| Formula | Theory | Remark | Result |
|---|---|---|---|
| NiSi$_{2}$ (110) [Fm$\bar{3}$m] deposited on CaZrO$_{3}$ (010) [Pnma] | r2SCAN+rVV10 | this method failed a lab check: work of separation | W$_{sep}$ 1.20 J/m² |
| NbP (001) [I4$_{1}$md] deposited on TiSi$_{2}$ (010) [Cmcm] | r2SCAN+rVV10 | - | shortest distance across the interface 2.53 Å |